crystal & symmetry & functional & cRPA Hund's coupling J for the frontier d bands [eV] & ratio of the intersite electron-transfer energy cost to the hopping-induced orbital broadening & cRPA U/W ratio of the frontier d bands & Hubbard parameter U of the frontier d bands in the constrained random-phase approximation [eV] \\
\hline
α-molybdenum trichloride & - & constrained RPA (on r2SCAN's bands without spin) & 0.31 & 2.79 & 2.74 & 3.4 \\
TiMgSeCl$_3$ & #11 & constrained RPA (on r2SCAN's bands without spin) & 0.34 & 0.93 & 1.66 & 3.1 \\